Calculated properties

Compound; Space group; Case; Theory; Theoretical smallest direct gap [eV]; experimental value
GeSiO4; Pc; +1.5% biaxial strain in the (001) plane; PBE0@PBE; 7.493; -
indium fluoride (InF3); Pm-3m; -3% biaxial strain in the (110) plane; GW (G₀W₀@PBE); 7.775; unstrained InF3 (R-3c): band gap = 8.2 eV
BaCdF2Cl2; R-3m; -; HSE06@PBE; 5.083; -
InAlSb2; Cm; +1.5% biaxial strain in the (010) plane; HSE06@PBE; 0.893; -
cubic perovskite barium titanate; -; -; hybrid DFT (HSE06); 3.246; band gap = 3.41 eV (thermal gap from high-temperature equilibrium conductivity (above 600 C), conductivity minimum vs PO2)
HAlO2; Cmc21; +1.6% biaxial strain in the (010) plane; PBE+D3(BJ); 5.388; -
K2MgF4; I4/mmm; -; GW (G₀W₀@PBE); 10.63; -
zinc-blende indium antimonide; -; -; hybrid DFT (HSE06); 0.179; band gap = 0.17 eV (zincblende, 300 K)